Mg3ZnO4(0 1 0) surface (space group Cm), 8.2 Å thick layer / HISS / electron affinity (EA) 2.15 eV